DFT results

LDA on r2SCAN+rVV10 geometries gives a Pca2_1 Hf0.5Zr0.5O2(001) ferroelectric capacitor with TaC(110) top and bottom electrodes in short circuit (cation-ordered monodomain film of 8 cation layers, rocksalt TaC electrodes strained to the film lattice, sharp interfaces, P relative to cubic fluorite) (remark: the same calculation in HSE06 missed its lab check) a Φ_n (P pointing away from the interface) of 1.76 eV, an electron Schottky barrier height with polarization pointing toward the interface of 0.63 eV, a Schottky barrier for holes Φ_Bp (P away from the contact) of 2.19 eV and a φ_Bp at the interface where P points from the film into the electrode of 3.32 eV. HISS gives a near-interface C dangling bond (three C–Si back bonds) in Al2O3/4H-SiC(0001) after Cl addition (distance from interface 2 1.1 Å, within 4H-SiC, (000-1) C-face in contact with Al2O3) (remark: one site in one model; shallow levels aren't counted; a lower structure may be missing; the passivant also bonds to other atoms; the passivant doesn't stay bonded at the defect; the defect moves or rebonds away from this site; its depth differs with its charge) a stable charge state at the VBM of 4H-SiC of 0.00 e and a defect charge state with the Fermi level at the conduction band edge of 4H-SiC of -2 e. LAK on r2SCAN geometries predicts that an O atom (bonded to 1 Ga and 2 Zn; 3.53 Å from the defect) at an O vacancy holding one H (charge -1; as H on metal; the missing O was bonded to 2 Ga and 1 Zn; nearest metals Ga at 1.4 Å, Ga at 1.6 Å, Zn at 1.7 Å, Zn at 3.2 Å and Zn at 3.3 Å) in amorphous Ga-Zn oxide (Ga:Zn = 1:5) (remark: such values missed their lab check; a learned potential made the glass; it may ionize in a larger cell; metals trap two of the electrons, and in HSE06 such forms are almost never as stable as charge +1) has a ¹⁷O QCC (C_Q) of 4.91 MHz. RPBE on r2SCAN+rVV10 geometries gives (111)-oriented polar orthorhombic Hf0.5Zr0.5O2 (space group Pca2_1) between short-circuited (0001)-oriented ruthenium electrodes (6 cation planes thick, ordered alloy, hcp Ru strained to fit the film, single domain, polarization counted from cubic fluorite, with Ga in place of all the outermost cations and 1/2 O removed for each outermost cation at its top interface, at the bottom electrode) (remark: the same calculation in r2SCAN+rVV10 missed its lab check; an interface reacted; includes any change in the interface's bonding) an n-type Schottky barrier for P away from the electrode relative to P toward it of -0.15 eV. PBEsol gives a single Bi adatom at an A step (with a square microfacet) of Re(0001) (remark: the same calculation in r2SCAN+rVV10 missed its lab check on metal adatoms) an E_ad at the lower side of the step edge (isolated-atom reference, negative = stable) of -5.291 eV. HSE06 predicts that the V_O defect in rutile SnO2 (total magnetization (μB): 1 for q = +1, 0 for q = 0) (remark: from an extrapolated curve; such barriers missed their lab check, and real ones can be far lower) has an electron capture barrier E_b (classical, CCD, initial charge state q = +1) of 0.04 eV, a Marcus activation energy for electron capture by the defect in charge state +1 of 0.06 eV and an E_b (Marcus), hole capture, q = 0 of 0.83 eV. RPBE//rev-vdW-DF2 gives SiCl3OH(ads) → SiCl3(ads) + OH(ads) on Mo/Si-terminated t-MoSi2(110) (remark: not checked against measurements) a Δ_rE for separately adsorbed species of 0.16 eV. DD-PBE0 on HSE06 geometries gives the O_As-S_As complex in ZB GaAs (charge +1, spin 1/2, about Cs symmetry, nucleus: As with 4 Ga at 2.44 to 2.48 Å, 2.48 Å from the atom with the most spin, mean of 2 alike) (remark: this charge is never the stable one) an eQV_zz/h at the ⁷⁵As nucleus of 30.5 MHz and a local spin population from Voronoi analysis of 0.084 electrons.